DFT results

IrPtTe₃ (space group R3̄m)
functional: r2SCAN+rVV10
mean atomic volume: 23.7 Å³/atom

InPbSe₂ (space group R3̄m)
functional: r2SCAN
ΔE_f: -0.57 eV per atom

NbZrI₄ (space group Cm)
functional: PBE+D3
mean atomic volume: 29.9 Å³/atom

Pt₂BiTe₃ (space group P3m1)
functional: r2SCAN
ΔE_f: -0.40 eV per atom

Zr3Ru (space group P4/mmm)
functional: r2SCAN
rms electron velocity at the Fermi level: 4.52 10⁵ m/s

BeCrO4 (space group P3121)
functional: r2SCAN
calculated band-gap energy: 2.83 eV

PdBaH₃ (space group I4/mcm)
functional: r2SCAN
ΔE_f: -0.56 eV per atom

MnCuP₂S₆ (space group C2)
functional: r2SCAN+rVV10
crystallographic density D_x: 3.14 g/cm3
energy above the lowest-energy combination of other phases: 26 meV/atom
cohesion energy: 3.78 eV per atom